Calculated properties

Rb2Cu2HfTe4 (C2/m), point defect As_{Te} (3-fold site), 8.33% As-doped
functional: DFT (PBEsol)
electronic density of states near the Fermi level (within about 0.4 eV): 0.181 states/eV per atom